Simulation summary

compound; symmetry; case; theory; remark; result
layered perovskite LiLaTiO4; -; (100) surface plane, 5.6 Å film; r2SCAN meta-GGA; -; ionization potential (IP) 4.8 eV
TaSi3C4; P3m1, trigonal; neutral Ta vacancy (V_Ta), 32-atom cell; AM05; doubtful; N(E) within ~0.4 eV of E_F 0.160 states/eV per atom
AuSbTe2; R3m, rhombohedral; (11-20) surface plane, 4.2 Å film; DFT (PBEsol); -; electron affinity 3.9 eV
6R-TaS2; R3m; sheet, 2 layers; PBE+D3(BJ); -; N(E) within ~0.2 eV of E_F 0.601 states/eV per atom
Ge3Si; P63mc; (10-10) surface, 3.4 Å film, hydrogen-capped; WC; -; electron affinity 2.9 eV
silica (SiO2); I-4m2, tetragonal; Bi at the Si position (Bi_Si) (site 2 of 2), 10% Bi; AM05; -; "total magnetic moment per cell 1 Bohr magnetons; maximum spin magnetic moment on a single atom 0.297 Bohr magnetons"
tetragonal PbTiO3; P4mm; neutral Pb-on-Ti antisite, 30-atom cell; DFT (PBEsol); -; "average displacement of first-nearest-neighbor atoms away from the defect site 0.154 angstrom; maximum host-atom displacement Δr_max 0.238 angstrom"
NbMoSe3Te; P3m1, trigonal; Fe at the Nb position (Fe_Nb), 1 in 4; DFT-LDA; -; N(E) within ~0.4 eV of E_F 0.280 states/eV per atom
WMoN2; P3m1, trigonal; neutral N vacancy (V_N) (site 2 of 4), 32-atom cell, from the pure elements; r2SCAN meta-GGA; doubtful: it includes the strain energy of another functional's geometry; energy of formation 1.6 eV
anti-NiAs-type niobium nitride; -; (10-10) surface plane, 5.1 Å film; DFT (PBEsol); -; E_surf 2.5 J m⁻²
TaVO5; Pnma; Sn substituting for Ta, 1 in 4; SCAN; doubtful: it includes the strain energy of another functional's geometry; energy of substitution 6.9 eV
Hf2CN; P2/m, monoclinic; S at the N position (S_N) (site 1 of 2), 1 in 6; DFT-LDA; -; N(E) within ~0.4 eV of E_F 0.252 states/eV per atom
PdPtGeSi; Pm; -; PET-MAD-S 1.6 (machine-learned potential); -; B_0 149 GPa
face-centered cubic copper; -; -; DFT (PBEsol); -; N(E) within ~0.4 eV of E_F 0.291 states/eV per atom
MgSc4CdAl2; R-3m, rhombohedral; neutral Sc-on-Al antisite defect (Sc_Al), 32-atom cell, from the pure elements; DFT (PBE); doubtful: it includes the strain energy of another functional's geometry; energy of formation 2.3 eV
Cd4Hg2S3Se3; P3m1, trigonal; neutral interstitial Li (Li_i), 36-atom cell, from the pure elements; DFT (PBE); -; energy of formation -1.1 eV
In2TeSe; R3m, rhombohedral; -; MACE-MPA-0+D3(BJ) (machine-learned potential); -; "shear modulus (VRH average) 11.76 GPa; Young's modulus (Voigt–Reuss–Hill average) 30.45 GPa; elastic tensor component C11 51.26 GPa; elastic tensor component C12 18.42 GPa; elastic tensor component C13 12.08 GPa; elastic tensor component C33 38.25 GPa"
Rb2ZnNiCl6; P-3, trigonal; neutral Cl vacancy (V_Cl), 30-atom cell; DFT (PBEsol); -; "total magnetic moment per cell 5 Bohr magnetons; maximum spin magnetic moment on a single atom 1.358 Bohr magnetons"
Mg3ZnS4; Pm-3m, cubic; Al at the Zn position (Al_Zn), 1 in 4; PBEsol+D3(BJ); doubtful; energy of substitution -1.0 eV
SnGeSeTe; R3m, rhombohedral; (010) surface plane, 8.4 Å film; DFT (PBEsol); -; electron affinity 4.1 eV
Li2PdO2; Immm, orthorhombic; (010) surface plane, 7.6 Å film; DFT (PBE); -; electron affinity 3.2 eV
HfZrTiN3; C2; -; r2SCAN meta-GGA; -; N(E) within ~0.4 eV of E_F 0.395 states/eV per atom
HfTiNbN3; I4mm, tetragonal; -; DFT (PBE); -; N(E) within ~0.2 eV of E_F 0.356 states/eV per atom
Sc2S2Se; I-4m2, tetragonal; (100) surface plane, 3.8 Å film; DFT (PBE); -; electron affinity 4.5 eV